First-principles data

Ru(acac)3 → Ru(acac)2 + acac (reactant and products adsorbed on Ru(10-11)), acac: acetylacetonate
functional: RPBE//rev-vdW-DF2
E_TS relative to the gas-phase reactant: -0.48 eV

amorphous In-Ga oxide (In:Ga = 1:2), 12 O atoms (those within 4 Å of the defect) at interstitial H (charge -1; as H on metal; nearest metals Ga at 1.5 Å, Ga at 2.1 Å, In at 2.8 Å, Ga at 2.8 Å and In at 2.9 Å)
functional: r2SCAN
remark: not checked against measurements; a learned potential made the glass; usually not the lowest form at this charge; without the cell's charged background, about 0.2 eV higher per unit of positive charge
mean O 1s binding energy shift in the initial-state approximation, relative to the same atoms without the defect: -0.22 eV

gas-phase ion-pair formation e⁻ + GeMe3(NMe2) → GeMe2(NMe2)⁺ + CH3⁻ + e⁻
functional: B2GP-PLYP-D3(BJ)//ωB97X-D3(BJ)
remark: not checked against measurements
thermodynamic threshold (T = 0 K): 8.92 eV

[Ni(C4H2O4)(H2O)5] in water, octahedral, triplet, ligand bound by 1 carboxyl O; ligand, in any protonation state: maleate
functional: B3LYP-D4/C-PCM with no outer waters
r(Ni–O_carboxyl): 2.051 Å
length of the shortest Ni–OH₂ bond: 2.086 Å
d_max(Ni–OH2): 2.106 Å

substitutional F on the Se sublattice next to an adjacent V_Se in the same Se sublayer of unsupported monolayer 2H-WSe2
functional: rev-vdW-DF2
remark: the same atoms are lower as another defect; not checked against measurements
formation energy for charge state q = 0, with μ_Se from solid Se and the other species referenced to F2 gas: 2.10 eV

clean Cu(111) surface, surface Cu atom (bonded to 9 Cu, and to Ga of the adsorbate; level with the adsorbate-free surface's top heavy atom; one of 3 alike) beside intact adsorbed GaEt3, coverage 1.14 per nm²
functional: r2SCAN+rVV10
smallest bonded Cu–Cu distance: 2.52 Å
longest Cu–Cu bond length: 2.53 Å
Cu–Ga bond length to the adsorbate: 2.68 Å

reactant complex of the gas-phase reaction HfCp2Cl2 + Si(OH)2(OSiH3)2 → Hf(OSi(OH)(OSiH3)2)CpCl2 + CpH, singlet; second reactant: a molecular model of a geminal silanol; surface modeled: silica
functional: ωB97X-D3(BJ)
H–C distance (bond formed in the reaction): 2.99 Å
hydrogen-carbon bond order from Mayer analysis for the bond that the reaction forms: 0.00

bare TiN(100), tricarbonyl(2,3-dimethylbutadiene)ruthenium adsorbed on a full inhibitor layer of ethanol (bound by EtOH → C2H5O* + ½ H2; 6.7 per nm²), 1.78 nm² cell
functional: r2SCAN+rVV10
remark: not checked against measurements
molecular E_ads, negative for exothermic adsorption: -0.44 eV